Simulation summary

the reactant complex of the gas-phase reaction Mo((CH3)3CN)2(N(CH3)2)2 + SiH3OH → Mo((CH3)3CN)2(N(CH3)2)(OSiH3) + HN(CH3)2, singlet; second reactant: a molecular model of a lone silanol, in its smallest model; surface modeled: silica by ωB97X-D3(BJ) -> r_Mo–N (bond cleaved in the reaction) 1.99 Å, Mayer bond order (MBO) of the Mo–N bond cleaved during the reaction 0.69, r_H–O (bond cleaved in the reaction) 0.99 Å, Mayer bond order (MBO) of the H–O bond cleaved during the reaction 0.83, Mo-O bond distance (bond that forms during the reaction) 3.66 Å, Mayer bond index of the Mo-O bond that the reaction creates 0.06
transition state of the gas-phase protolysis Mo((CH3)3CN)2(N(CH3)2)2 + CH3OH → Mo((CH3)3CN)2(N(CH3)2)(CH3O) + HN(CH3)2, singlet reaction channel by ωB97X-D3(BJ) -> bond-breaking Mo···N distance 2.16 Å, breaking-bond Mo-N MBO 0.64, bond-breaking H···O distance 1.13 Å, breaking-bond H-O MBO 0.62, bond-forming Mo···O distance 2.31 Å, MBO of the forming Mo–O bond 0.41
transition state of the gas-phase ligand exchange Mo((CH3)3CN)2(N(CH3)2)2 + SiH(CH3)3 → MoH((CH3)3CN)2(N(CH3)2) + Si(CH3)3(N(CH3)2), singlet reaction channel by ωB97X-D3(BJ) -> bond-breaking Mo···N distance 2.12 Å, breaking-bond Mo-N MBO 0.60, bond-breaking Si···H distance 1.55 Å, breaking-bond Si-H MBO 0.63, bond-forming Mo···H distance 1.97 Å, MBO of the forming Mo–H bond 0.27